Within rev-vdW-DF2, the band of the bend of CH bonded to two C and Hf (the 2nd highest in wavenumber of 6 such; 2 modes per cell) at the reacting site after the step O-H* + HfCp2Me2 → O-Hf(C5H5)2Me* + CH4 on OH-terminated α-cristobalite SiO2(101) with 4.9 single Si-OH groups per nm² (1.6 nm² cell) (remark: not checked against measurements; the product may have lower forms) is found to have an IR intensity per cell with the field normal to the surface of 0.2 km/mol.